DFT results

RPBE gives the Ti adatom on Si-terminated C49 TiSi2(110) (top atoms shifted to the lowest form found in the cut's own cell) (remark: not checked against measurements; its lowest form is Si vacancy plus Ti on Si's site plus 2 × Si adatom; a lower form of the defect may exist; uses lower magnetic states in which it wasn't relaxed; another, rearranged cut of this plane is lower; this form of the face wouldn't be stable in equilibrium) an effective formation energy (against the bulk, stoichiometric crystal at 300 °C) of 0.63 eV.
r2SCAN+rVV10//rev-vdW-DF2 gives SiH2Cl2 adsorbed on Ni-terminated δ-Ni2Si(100) (axes b < a < c) precovered with 13.4 Si per nm² (1.05 nm² cell) (remark: the same calculation in rev-vdW-DF2 missed its lab check on clean surfaces) an adsorption energy (negative if bound) of -0.43 eV.
r2SCAN gives Ir on the Ti site (Ir_Ti) in TiB2 (titanium boride) (#191) a Bader charge of Ir of -0.09 e, a magnetic moment of Ir of 0 μB, a relaxation volume of 1.0 Å³, a shortest Ir-B distance of 2.40 Å and a shortest Ir-Ti distance of 3.03 Å.
r2SCAN with semicore states predicts that an In atom (bonded to 5 O at 2.06 to 2.20 Å) in amorphous In2O3 (no defects, quench #6) (remark: such values missed their lab check, which had only other elements; a learned potential made the glass) has a quadrupole coupling C_Q of ¹¹⁵In of 208 MHz.